Simulation summary

At the PBEsol on HSE06 geometries level, the vacancy-Ge pair (V_N–Ge_Al) in aluminium nitride (AlN) (charge -3, spin 1/2, about Cs symmetry, nucleus: Al with 4 N at 1.83 to 2.02 Å, 2.77 Å from the atom with the most spin) (remark: the isotropic part lacks core polarization) shows a ²⁷Al isotropic hyperfine coupling constant of -4.36 MHz and a ²⁷Al anisotropic hyperfine constant b (A∥ = a + 2b) of 0.12 MHz.
According to DD-PBE0 on HSE06 geometries, a vanadium substitutional on Al in alpha-aluminum(III) oxide (charge -1, spin 3/2, about C3 symmetry, nucleus: Al with 6 O at 1.80 to 2.00 Å, 3.23 Å from the atom with the most spin, mean of 3 alike) (remark: the isotropic part lacks core polarization) has a ²⁷Al isotropic hyperfine coupling constant of 3.36 MHz and a ²⁷Al anisotropic hyperfine constant b (A∥ = a + 2b) of 0.61 MHz.